DFT results

Gd3Ni8Sn4 (space group P63mc) by DFT-r2SCAN -> shear modulus 50 GPa, Young's modulus 133 GPa
orthorhombic MgGeN2 (space group Pna21) by DFT-r2SCAN -> shear modulus 92 GPa, Young's modulus 232 GPa